## Nb$_3$Co$_8$Pt [No. 156], pressurized to 12 GPa
PBEsol+DMFT results
maximum dynamically screened moment of a d shell in the paramagnetic state: 0.334 Bohr magnetons
largest unscreened (instantaneous) d-shell local moment: 1.739 Bohr magnetons
ratio of the quasiparticle effective mass to the band mass: 1.462

## RhNiZnGa [No. 216], +1.2% biaxial strain parallel to (110)
PBEsol+DMFT results
maximum dynamically screened moment of a d shell in the paramagnetic state: 0.091 Bohr magnetons
largest unscreened (instantaneous) d-shell local moment: 1.103 Bohr magnetons
ratio of the quasiparticle effective mass to the band mass: 1.225